First-principles data

Q: What does Stillinger-Weber (force field) give for 4H-ZnS in P63mc?
A: The ΔE relative to R3m (form 1) is 0.00 meV atom⁻¹.